Calculated properties

| compound | space group | system | method | calculated VBM–CBM gap [eV] |
|---|---|---|---|---|
| (110)-oriented Au₂Ag₈Zn surface | C2/m, #12 | thickness t = 7.8 Å | LDA | 0.00 |
| La₃Cr₂N₆ | I4/mmm, #139 | - | HSE06 | 0.00 |
| Sb₂STe₂ | R-3m, #166 | - | LDA (VWN)+SOC | 0.19 |
| Zr6MoAg | C2/m | (100) surface, 7.0 Å film | HSE06 | 0.00 |
| LaYTa₂O₈ | C2, #5 | - | DD-RSH-CAM | 6.71 |
| ZnSnSCl2 | Cmcm | - | HSE06 | 3.10 |
| Ta4GaTe4S4 | F-43m | - | HSE06 | 0.00 |
| (010)-oriented LaRuSi₂ surface | P2₁/m, #11 | thickness t = 10.2 Å | HSE06 | 0.00 |